Q: What does PBEsol on HSE06 geometries give for a vanadium substitutional on indium in bixbyite In₂O₃ (space group Ia3̄) (charge 0, spin 1, on the In site with 6 O at a mean 2.19 Å, about C2 symmetry, nucleus: In with 6 O at 2.13 to 2.24 Å, 3.82 Å from the atom with the most spin, mean of 2 alike)?
A: The ¹¹⁵In nuclear quadrupole coupling constant is 146 MHz and the Voronoi atomic spin population ρ is 0.003 electrons.

Q: What does r2SCAN on HSE06 geometries give for a tungsten substitutional on indium (W_In) in InGaZnO₄ (space group P2/m) (Ga and Zn ordered in rows, charge +1, spin 1, on the In site with 6 O at a mean 2.19 Å, about C2h symmetry, nucleus: In with 6 O at 2.14 to 2.24 Å, 3.33 Å from the atom with the most spin, mean of 4 alike) (remark: sensitive to the k-mesh)?
A: The ¹¹⁵In nuclear quadrupole coupling constant is 146 MHz and the Voronoi atomic spin population ρ is 0.021 electrons.

Q: What does hybrid DFT (HSE06) give for the indium–vacancy complex (In_Ga–v_Ga) in GaN (charge -2, spin 1/2, about Cs symmetry, nucleus: In with 4 N at 2.07 to 2.17 Å, part of the defect, 2.07 Å from the atom with the most spin)?
A: The ¹¹⁵In nuclear quadrupole coupling constant is 205 MHz, the EFG asymmetry parameter η is 0.02, the Voronoi atomic spin population ρ is -0.005 electrons, the s contribution to the site's PAW-sphere spin magnetisation is -0.006 electrons, the p contribution to the site's PAW-sphere spin magnetisation is -0.010 electrons and the d-orbital spin population in the atom's PAW sphere is 0.007 electrons.

Q: What does hybrid DFT (HSE06) give for the carbon–indium complex (C_O–In_Hf) in monoclinic HfO₂ (space group P2₁/c) (charge 0, spin 1/2, on the O site with 3 Hf at a mean 2.08 Å, about C1 symmetry, nucleus: In with 5 O at 2.05 to 2.42 Å and 1 C at 2.10 Å, part of the defect, 2.1 Å from the atom with the most spin)?
A: The ¹¹⁵In nuclear quadrupole coupling constant is -499 MHz, the EFG asymmetry parameter η is 0.38, the Voronoi atomic spin population ρ is -0.001 electrons, the s contribution to the site's PAW-sphere spin magnetisation is -0.012 electrons, the p contribution to the site's PAW-sphere spin magnetisation is -0.001 electrons and the d-orbital spin population in the atom's PAW sphere is 0.005 electrons.